DFT results

Formula; Space group; Method; Formation enthalpy [eV per atom]
monoclinic CuMnO(PO4); C2/c, monoclinic; r2SCAN+U; -1.95
Th3P4-type Gd3S4; -; DFT-r2SCAN; -2.28
tetragonal Sr3GeO4(O2); P-42m, tetragonal; DFT-HSE06; -2.21
rhombohedral Rb2Ca(SeO3)2; R-3m, rhombohedral; DFT-r2SCAN; -1.81